First-principles data

[r2SCAN] Ge at the coincidence interface of Rh(111) with O-terminated α-quartz SiO2(0001), one solute atom per 0.81 nm², matched at 13:4 surface cells, rotated by 13.9°, SiO2 strained by -1.5% and -1.5% (remark: not checked against measurements; an idealized interface, with no sites tried inside the SiO2; may depend strongly on the coverage; the host has moments that may be an artifact; the fracture surfaces are metastable; the bare oxygen-rich face may have a lower form): solute free-surface segregation energy, Rh fracture surface vs bulk Rh substitutional site (negative if favourable) = -1.93 eV
[r2SCAN] Al at the coherent Rh(111)/Ru(0001) interface, Γ = 1/0.75 atoms/nm², 1:1 interface supercell, twisted by 0°, Ru lattice strained -0.6% and -0.6% (remark: not checked against measurements; an idealized interface, with no sites tried inside the Ru; the host has moments that may be an artifact; the conductor would break within itself first): solute free-surface segregation energy, Rh fracture surface vs bulk Rh substitutional site (negative if favourable) = -0.28 eV